Calculated properties

r2SCAN meta-GGA gives the LaTaON2(001) surface (Fmmm, orthorhombic) an E_surf of 1.53 J/m^2. r2SCAN meta-GGA predicts that the Ca16TiGe15O48(010) surface (P-1, triclinic) has an E_surf of 1.37 J/m^2. r2SCAN meta-GGA gives Ba2ThO4 (Pbca, orthorhombic) an average volume per atom of 20.0 Å3/atom. the study of doping limits (r²SCAN, against HSE06's band edges) gives AuPO4 (C2/c, monoclinic) a depth of the n-type pinning level below the bottom of the conduction band of -0.55 eV, an E_pin(p-type) − E_VBM of 0.25 eV and a lower of the two doping limits, each measured into the gap from its band edge of -0.55 eV. r2SCAN meta-GGA predicts that Al_i in Sc3GeN2 (P63/mmc, hexagonal) has an insertion voltage for a single Al atom of -0.52 V, an effective volume of one added aluminum atom of 15.1 Å³ and a change in total cell magnetisation on addition of one aluminum atom of 0.00 μB. r2SCAN meta-GGA predicts that Mg6CdIn (P-6m2) has an average volume per atom of 21.8 Å3/atom. r²SCAN+rVV10 gives InRe4C14O14I3 (P-1, triclinic) a K0 of 5 GPa. r2SCAN meta-GGA gives Mn2CoGe (Imm2) a surface energy of the most stable facet and termination of 1.38 J/m^2 and a work function of the most stable termination of the lowest-energy surface of 4.97 eV. HSE06 hybrid DFT predicts that K3NO4 (Pnma, orthorhombic) has a computed direct band gap of 5.41 eV, a crystallographic density Dx of 2.60 g cm⁻³ and an energy relative to competing phases of -57 meV/atom. r²SCAN+U, at the excited state's structure predicts that Ba2Mg(BO3)2 (R-3m) has an E_CBM − E(Ce³⁺ 5d) of 2.00 eV. HSE06 hybrid DFT gives Ag2ZnSiS4 (Pc, monoclinic) a computed direct band gap of 3.05 eV, a computed band gap with SOC of 2.92 eV, a crystallographic density Dx of 4.29 g cm⁻³ and an energy relative to competing phases of -20 meV/atom. Measurements on it find a band gap of 3.28 eV (monoclinic, direct), an optical gap of 3.28 eV and a density of 4.366 g/cm³ (monoclinic, calculated from X-ray cell). derived from a search for surface states (r²SCAN) gives Ca3MoN4 (Pmn21, orthorhombic) (remark: may differ on a face or cut of like energy) a bulk bandgap retention at the surface with a semilocal functional of 63 %. r²SCAN+rVV10 predicts that MgZnTi2O6 (R3, rhombohedral) has a net spin moment of 0.00 μ_B/atom. r²SCAN+rVV10, against HSE06's band edges gives Mo on V's site in β-V2O5 (P21/m) a donor energy level below the bottom of the conduction band of 0.23 eV and a deepest defect level measured from the nearest band edge of 0.23 eV. r2SCAN meta-GGA gives BaCaSi (Pnma, orthorhombic) a crystallographic density Dx of 3.44 g cm⁻³, an energy relative to competing phases of -39 meV/atom and a cohesive energy Ec of 3.46 eV per atom. r2SCAN meta-GGA predicts that Fe2GaSi (P4/mmm, tetragonal) has a computed VBM–CBM gap of 0.00 eV. r²SCAN+rVV10 predicts that NbNiSi (Pnma, orthorhombic) has an average volume per atom of 13.3 Å3/atom. r²SCAN+rVV10 gives Sr2Pt6Al (C2/m, monoclinic) a crystallographic density Dx of 13.50 g cm⁻³, an energy relative to competing phases of 146 meV/atom, a cohesive energy Ec of 5.70 eV per atom and a DOS at the Fermi level of 0.29 per eV per atom. r2SCAN meta-GGA gives Zr2MoSi2 (P4/mbm, tetragonal) an E_form of -0.84 eV per atom. r²SCAN+rVV10 gives Sb2TeI (R-3m, rhombohedral) an E_form of -0.18 eV per atom. r2SCAN meta-GGA predicts that ScAg2Cd (Fm-3m, cubic) has a crystallographic density Dx of 8.20 g cm⁻³, an energy relative to competing phases of -4 meV/atom, a cohesive energy Ec of 2.95 eV per atom and a DOS at the Fermi level of 0.62 per eV per atom. r2SCAN meta-GGA predicts that CdSiP2 chalcopyrite has a K0 of 83 GPa. As measured, it has a bulk modulus of 97 GPa (chalcopyrite). the study of a defect (r²SCAN, against HSE06's band edges) predicts that Ga_Ti in BaTi5O11 (P21/c, monoclinic) has a formation energy of the defect with the Fermi level at mid-gap, under growth conditions that favour it of 0.96 eV. r²SCAN+rVV10 gives CrSeBr (Pmmn) an elongation of the equilibrium crystal shape of 1.89, a flatness of the Wulff construction of 3.37, an area fraction of the dominant facet family in the Wulff shape of 63 %, an area-weighted mean surface energy from the Wulff construction of 0.29 J/m^2, an E_f of a 5 nm nanoparticle of -0.863 eV per atom and a particle sphericity from the Wulff construction of 0.645. r²SCANh predicts that Ca2NiPtP2 (Pmc21, orthorhombic) has an average volume per atom of 18.6 Å3/atom. HSE06 hybrid DFT predicts that Zn2Mn3O8 (P63mc, hexagonal) (remark: the magnetic order is undecided) has a net spin moment of 0.69 μ_B/atom. r2SCAN meta-GGA gives the D019 Co3Pt(20-21) surface an electron work function of 4.84 eV. r2SCAN meta-GGA gives the (10-11) surface of LuYO3 (P3m1) an E_surf of 1.33 J/m^2. r²SCAN+U predicts that V_O^× in Ni5GeO4(BO3)2 (Pmc21, orthorhombic) (O-rich) has an energy of formation of 4.35 eV. r2SCAN meta-GGA predicts that Sr2MgWO6 (P21/c, monoclinic) has a computed VBM–CBM gap of 3.47 eV. In experiments on Sr2MgWO6 (I4/m), the optical gap is 3.6 eV (onset of absorption, approximate). r²SCAN+U gives NaMgFe(SO4)3 (R3c, rhombohedral) a shear modulus G of 43 GPa and a Young's modulus E of 110 GPa. r2SCAN meta-GGA predicts that dhcp La (P63/mmc, hexagonal) (no spin) has a crystallographic density Dx of 6.19 g cm⁻³, a cohesive energy Ec of 3.93 eV per atom and a DOS at the Fermi level of 1.625 per eV per atom. Experiment gives La (P63/mmc) a cohesive energy of 4.491 eV per atom (sublimation energy). Experiment gives La (hexagonal close-packed, P63/mmc) a density of 6.17 g/cm³ (293 K).